Within r²SCAN+rVV10, the (0001) surface of V3SCl7 (P3m1) is found to have a specific surface energy of 0.1 J/m2.
Within r2SCAN, Y$_5$SbTe$_4$ (I4/mmm) is found to have a volume of 30 Å^3/atom.
Within r²SCAN+rVV10, BaZnS$_2$ (Pnma) is found to have a max. principal κ$_L$ (300 K, BTE, r2SCAN) of 2.07 W m-1 K-1.
Within r2SCAN, a W$_3$CoB$_3$(130) slab (Cmcm) (spin polarisation off) is found to have an E$_{vac}$ − E$_F$ of 4.9 eV.
Within time-dependent r²SCAN, TiMoC$_2$ (R$\bar{3}$m) is found to have a TDDFT principal electron energy-loss peak position of 25.3 eV.
trinickel silicide (P6$_3$/mmc) was studied in r2SCAN, where its theoretical density equals 8.13 g cm⁻³, its E$_{hull}$ (compound itself excluded from the hull) equals 31 meV atom⁻¹, its E$_{coh}$ equals 5.06 eV/atom and its density of states at the Fermi level equals 0.49 per eV per atom. As measured, Ni3Si (Pm-3m) has a density of 7.87 g/cm³.
K$_2$CdGeS$_4$ (I$\bar{4}$2m) was studied in a learned potential, harmonic, on a structure that the potential relaxed and DFT didn't, where its lowest Γ-point optical phonon frequency from a machine-learned potential (negative if imaginary) equals 76 cm-1, its maximum phonon frequency at Γ from a machine-learned interatomic potential (no NAC) equals 393 cm-1, its lowest phonon frequency at cell-doubling wavevectors from a machine-learning potential (negative if imaginary) equals 38 cm-1, its MLIP minimum phonon frequency ω$_{min}$ (negative if imaginary, otherwise 0) equals 0 cm-1, its maximum phonon frequency (machine-learning potential) equals 418 cm-1 and its ⟨ω$_{ph}$⟩ (ML potential) equals 188 cm-1.
MgZn$_7$Se$_8$ (F$\bar{4}$3m) was studied in r2SCAN, where its electronic dielectric permittivity ε$_{el}$ (r2SCAN meta-GGA) equals 6.11.